Formula, Symmetry, Theory, Result
ordered Hf0.5Zr2.5Ru2, #123, DFT (PBEsol), elastic stiffness constant C33 251.6 GPa; elastic stiffness constant C44 67.37 GPa; isotropic Poisson ratio (VRH) 0.305
RbPdF6, #166, DFT (PBEsol), "elastic stiffness constant C33 31.84 GPa; elastic stiffness constant C44 3.36 GPa; isotropic Poisson ratio (VRH) 0.329; speed of sound (longitudinal, polycrystalline) 2.501 km/s; transverse sound velocity vt of the polycrystalline aggregate 1.263 km/s; Debye temperature from elastic constants 166.8 K"